crystal & system & theory & remark & result \\
\hline
Si(100)-p(2×2) (clean, buckled dimers) & surface Si atom (bonded to 3 Si, and to Si of the adsorbate; 0.3 Å below the adsorbate-free surface's top heavy atom; one of 2 alike) beside reacted Si2H6 (split into 2 × SiH3 (on Si)), adsorbed at a surface density of 0.85 × 10¹⁴ per cm² & HSE06 ΔSCF on r2SCAN+rVV10 geometries & its lab check passed, but had no case like this; other products may be lower & binding energy E$_b$ of the silicon 2p3/2 level with respect to the vacuum level of the surface without adsorbates (calibrated to one measured line) 104.23 eV; E$_B$(Si 2p3/2) − E$_B$(substrate Si 2p3/2) -0.07 eV \\
clean Si-Co-Si trilayer-terminated CoSi$_2$(111) & Si atom (bonded to 2 H and 2 N) of intact adsorbed SiH2(NHtBu)2, adsorbed at a surface density of 0.91 × 10¹⁴ per cm² & PBEsol ΔSCF on r2SCAN+rVV10 geometries & its lab check passed, but had no case like this; at best metastable, as a reacted form is lower & Si 2p3/2 binding energy (referenced to the Fermi level, calibrated to one measured line) 101.01 eV; E$_B$(Si 2p3/2) − E$_B$(substrate Si 2p3/2) 1.43 eV \\
gaseous methylsilane (SiH3Me) & Si atom (bonded to 3 H and C), isolated molecule & RPBE ΔSCF on r2SCAN+rVV10 geometries & - & Si 2p3/2 binding energy (referenced to the vacuum level, calibrated to one measured line) 106.63 eV; Si 2p3/2 chemical shift referenced to the silicon atom bonded to 4 H in the free SiH$_4$ molecule -0.47 eV \\
bare β-Si3N4(0001) & surface Si atom (bonded to 3 N, and to Cl of the adsorbate; 0.3 Å below the adsorbate-free surface's top heavy atom; Si-N 1.69 to 1.75 Å, Si-adsorbate Cl 2.17 Å) beside intact adsorbed AlCl3, coverage 0.67 per nm² & PBEsol ΔSCF on r2SCAN+rVV10 geometries & its lab check passed, but had no case like this; the surface is metastable, as it has a lower form; at best metastable, as a reacted form is lower & binding energy E$_b$ of the silicon 2p3/2 level with respect to the vacuum level of the surface without adsorbates (calibrated to one measured line) 107.97 eV; E$_B$(Si 2p3/2) − E$_B$(substrate Si 2p3/2) 1.24 eV \\
clean C54 TiSi$_2$(001) surface & Si atom (bonded to H and 3 Cl) of intact adsorbed SiHCl3, adsorbed at a surface density of 0.64 × 10¹⁴ per cm² & r2SCAN ΔSCF on r2SCAN+rVV10 geometries & its lab check passed, but had no case like this; the thin slab distorts; the surface is metastable, as it has a lower form; at best metastable, as a reacted form is lower & Si 2p3/2 binding energy (referenced to the Fermi level, calibrated to one measured line) 103.24 eV; E$_B$(Si 2p3/2) − E$_B$(substrate Si 2p3/2) 4.27 eV; initial-state contribution to the substrate-referenced silicon 2p3/2 binding-energy shift 3.89 eV; final-state relaxation term in BE(Si 2p3/2) − BE(substrate Si 2p3/2) 0.38 eV \\
low-cristobalite SiO$_2$(101) with surface Si–CH$_3$ species at an areal density of 4.9 nm⁻² & surface Si atom (bonded to 3 O, and to O of the adsorbate; 2.3 Å below the adsorbate-free surface's top heavy atom) beside reacted O2 (turned into CH3O2 (with CH3 from the slab, on Si)), adsorbed at a surface density of 0.61 × 10¹⁴ per cm² & PBEsol ΔSCF on r2SCAN+rVV10 geometries & its lab check passed, but had no case like this; other products may be lower & binding energy E$_b$ of the silicon 2p3/2 level with respect to the vacuum level of the surface without adsorbates (calibrated to one measured line) 107.37 eV; E$_B$(Si 2p3/2) − E$_B$(substrate Si 2p3/2) 0.15 eV \\
bare NiSi(010), in the setting Pnma, whose b is the shortest axis & surface Si atom (bonded to 4 Ni and Si, and to Cl of the adsorbate; 0.1 Å above the adsorbate-free surface's top heavy atom; one of 3 alike) beside reacted InCl3 (split into In (on Ni) and 3 × Cl (on Si)), coverage 0.89 per nm² & PBEsol ΔSCF on r2SCAN+rVV10 geometries & its lab check passed, but had no case like this; the thin slab distorts; the surface is metastable, as it has a lower form; other products may be lower & Si 2p3/2 binding energy (referenced to the Fermi level, calibrated to one measured line) 100.09 eV; E$_B$(Si 2p3/2) − E$_B$(substrate Si 2p3/2) 0.33 eV \\
bare W(110) & Si atom (in C3H9Si; bonded to 3 C, and to 3 W of the surface) of reacted SiHMe3 (split into C3H9Si (on W) and H (on W)), coverage 0.88 per nm² & PBEsol ΔSCF on r2SCAN+rVV10 geometries & its lab check passed, but had no case like this; other products may be lower & Si 2p3/2 binding energy (referenced to the Fermi level, calibrated to one measured line) 99.94 eV \\
clean m-HfO$_2$($\bar{1}$11) & Si atom (in F3Si; bonded to 3 F, and to O of the surface) of reacted SiF4 (split into F3Si (on Hf and O) and F (on Hf)), adsorbed at a surface density of 0.76 × 10¹⁴ per cm² & HSE06 ΔSCF on r2SCAN+rVV10 geometries & its lab check passed, but had no case like this; other products may be lower & binding energy E$_b$ of the silicon 2p3/2 level with respect to the vacuum level of the surface without adsorbates (calibrated to one measured line) 109.80 eV \\
amorphous Al$_2$O$_3$ bearing 7.2 OH groups per square nanometer & Si atom (in C3H7Cl2Si; bonded to C and 2 Cl, and to O of the surface) of reacted Si(nPr)Cl3 (split into C3H7Cl2Si (on O) and Cl (with no bond to the surface)), adsorbed at a surface density of 0.90 × 10¹⁴ per cm² & HSE06 ΔSCF on r2SCAN+rVV10 geometries & its lab check passed, but had no case like this; one small patch, and a learned potential made the glass; the surface is metastable, as it has a lower form; other products may be lower & binding energy E$_b$ of the silicon 2p3/2 level with respect to the vacuum level of the surface without adsorbates (calibrated to one measured line) 108.10 eV \\
Si$_{0.5}$Ge$_{0.5}$(100)-2×1 with 1 ML of H (one on every dimer atom) & surface Si atom (bonded to H, Si and 2 Ge; 0.1 Å below the surface's top heavy atom; one of 2 alike) & PBEsol ΔSCF on r2SCAN+rVV10 geometries & one random arrangement of the alloy & Si 2p3/2 binding energy (referenced to the vacuum level, calibrated to one measured line) 104.22 eV; E$_B$(Si 2p3/2) − E$_B$(substrate Si 2p3/2) 0.14 eV \\
bare amorphous InGaZnO4 & Si atom (bonded to 3 H and N, and to O of the surface) of intact adsorbed trisilylamine, coverage 0.86 per nm² & r2SCAN ΔSCF on r2SCAN+rVV10 geometries & its lab check passed, but had no case like this; one small patch, and a learned potential made the glass; at best metastable, as a reacted form is lower & binding energy E$_b$ of the silicon 2p3/2 level with respect to the vacuum level of the surface without adsorbates (calibrated to one measured line) 106.80 eV \\
bare Ru(0001) slab & Si atom (bonded to O and 3 C) of intact adsorbed SiMe3(OEt), adsorbed at a surface density of 0.99 × 10¹⁴ per cm² & PBEsol ΔSCF on r2SCAN+rVV10 geometries & its lab check passed, but had no case like this; at best metastable, as a reacted form is lower; the hole is probably overscreened in this small cell & Si 2p3/2 binding energy (referenced to the Fermi level, calibrated to one measured line) 101.17 eV \\
bare Mo(110) slab & Si atom (in ClH2Si; bonded to 2 H and Cl, and to 3 Mo of the surface) of the adsorbed product of the step SiH2Cl2 → SiH2Cl* + Cl*, adsorbed at a surface density of 0.89 × 10¹⁴ per cm² & r2SCAN ΔSCF on r2SCAN+rVV10 geometries & its lab check passed, but had no case like this; the product may have lower forms & Si 2p3/2 binding energy (referenced to the Fermi level, calibrated to one measured line) 100.36 eV \\